Computed values

Crystal  Symmetry  Functional  Remark  E_form [eV/atom]  measured
Ca3OsSc2  P4/mmm  vdW-DF3-opt1  -  -0.1  -
Mo3N2Zr  Amm2  DFT-HSE06  -  -0.5  -
La2ScAg  P4mm  SCAN  -  -0.1  -
O3Pb2  P2_1/c  mBEEF  doubtful: it includes the strain energy of another functional's geometry  -1.1  formation enthalpy = -491.7 kJ/mol (298 K)